{"formula": "HfPt6Cu", "sg": "P4/mmm", "case": "Ni substituting for Cu, 1 in 4", "xc": "r²SCAN", "lattice constant a [Å]": 3.947, "lattice constant c [Å]": 7.834, "mean distance from the doped site to its 12 nearest neighbours [Å]": 2.757, "change in volume per atom [%]": -0.026}
{"formula": "magnesium beryllium zinc telluride (MgBeZn2Te4)", "sg": "P3m1, no. 156", "case": "Sb_{Zn} center (site 1 of 2), substitution level 1/8", "xc": "r²SCAN", "lattice constant a [Å]": 4.306, "lattice constant c [Å]": 14.52, "mean distance from the doped site to its 4 nearest neighbours [Å]": 3.003, "change in volume per atom [%]": 2.792}
{"formula": "lanthanum telluride (La4Te7)", "sg": "Cmm2, no. 35", "case": "Se_{Te} center (5-fold site), substitution level 1/21", "xc": "r²SCAN", "lattice constant a [Å]": 8.995, "lattice constant b [Å]": 8.998, "lattice constant c [Å]": 9.196, "mean distance from the doped site to its 5 nearest neighbours [Å]": 3.212, "change in volume per atom [%]": -0.954}
{"formula": "Y2BiO2", "sg": "I4/mmm", "case": "C substituting for O, 1 in 10", "xc": "PBEsol", "lattice constant a [Å]": 3.849, "lattice constant c [Å]": 13.67, "mean distance from the doped site to its 4 nearest neighbours [Å]": 2.203, "change in volume per atom [%]": 3.155}
{"formula": "barium calcium sulfide (Ba2CaS3)", "sg": "P-3m1, no. 164", "case": "Sb_{S} center (next to 3 Ba and 3 Ca), substitution level 1/12", "xc": "r²SCAN", "lattice constant a [Å]": 4.436, "lattice constant c [Å]": 10.75, "mean distance from the doped site to its 6 nearest neighbours [Å]": 3.234, "change in volume per atom [%]": 3.207}
{"formula": "indium gallium aluminum antimonide (InGaAlSb3)", "sg": "P3m1, no. 156", "xc": "r²SCAN", "lattice constant a [Å]": 4.444, "lattice constant c [Å]": 21.81}
{"formula": "Zr5AlPb2", "sg": "C2/c", "xc": "r²SCAN", "lattice constant a [Å]": 12.62, "lattice constant b [Å]": 11.32, "lattice constant c [Å]": 5.582}
{"formula": "aluminum carbide (Al2C)", "sg": "P6_3/mmc, no. 194", "case": "Zn_{Al} center, substitution level 1/36", "xc": "r²SCAN", "lattice constant a [Å]": 3.134, "lattice constant c [Å]": 9.289, "mean distance from the doped site to its 3 nearest neighbours [Å]": 2.222, "change in volume per atom [%]": 0.372}
{"formula": "Mg2Cd4S5Se", "sg": "Cm, no. 8", "xc": "r²SCAN", "lattice constant a [Å]": 15.25, "lattice constant b [Å]": 4.152, "lattice constant c [Å]": 9.822}
{"formula": "In3Ga2AlSb6", "sg": "P-4m2", "case": "Pb substituting for In (site 2 of 2), 1 in 6", "xc": "r²SCAN", "lattice constant a [Å]": 4.511, "lattice constant c [Å]": 19.25, "mean distance from the doped site to its 4 nearest neighbours [Å]": 2.954, "change in volume per atom [%]": 1.920}
{"formula": "CsRbO2Cl", "sg": "Cm, no. 8", "xc": "r²SCAN", "lattice constant a [Å]": 7.726, "lattice constant b [Å]": 4.911, "lattice constant c [Å]": 8.074, "density [g/cm³]": 3.234, "mean distance to the nearest neighbour [Å]": 2.396, "β of the conventional cell [°]": 106.6}
{"formula": "Rb2TeCl2Br4", "sg": "I4/m", "case": "Sb substituting for Te, 1 in 4", "xc": "PBEsol", "lattice constant a [Å]": 7.490, "lattice constant c [Å]": 10.47, "mean distance from the doped site to its 6 nearest neighbours [Å]": 2.628, "change in volume per atom [%]": -0.433}